According to HSE06, Li$_{8}$Pb$_{3}$ (110) [C2/m, no. 12] (t$_{film}$ = 12.1 Å) has a work function of 3.38 eV.